orthorhombic SrCa₂WN₄ (space group Pbca)
functional: r2SCAN
electronic permittivity by r2SCAN: 4.89

triclinic Li₄Mn₂Ti₃V₃O₁₆ (space group P1)
functional: r2SCAN+U
magnetic moment: 0.00 μB/atom

La8Ir4Pd (space group I4/mcm)
functional: r2SCAN
volume: 27.1 Å³/atom

monoclinic LaGaSe₂ (space group Pm)
functional: r2SCAN
bulk modulus: 62 GPa

trigonal Mg₂ZnAs₂ (space group P3m1)
functional: AMSET without the carriers' screening of phonons (r2SCAN's bands fitted to HSE06's, with spin-orbit coupling)
mobility of electrons at 900 K by AMSET: 43 cm²/(V s)
peak power factor with electrons at 900 K by AMSET: 30.0 μW/(cm K²)
Seebeck coefficient with 10¹⁹ electrons per cm³ at 900 K by AMSET: -399 μV/K
peak figure of merit with electrons at 900 K for an assumed lattice: 1.31
mobility of electrons at 900 K by AMSET along the second-best axis: 44 cm²/(V s)
rate at which polar phonons scatter electrons in the pure crystal at 900 K: 151.2 per ps

monoclinic SnIrTe (space group P2₁/c)
functional: r2SCAN
magnetic moment: 0.00 μB/atom

NiAuSn2 (space group P-3m1)
functional: r2SCAN
computed band gap: 0.00 eV

tetragonal WGe₂ (space group I4/mmm)
functional: G0W0@r2SCAN
lifetime of electrons at 2 eV by G0W0: 16.2 fs
inelastic mean free path of electrons at 2 eV by G0W0: 10.0 nm
inelastic mean free path of electrons at 5 eV by G0W0: 2.6 nm
lifetime of holes at 2 eV by G0W0: 15.9 fs
inelastic mean free path of holes at 2 eV by G0W0: 6.7 nm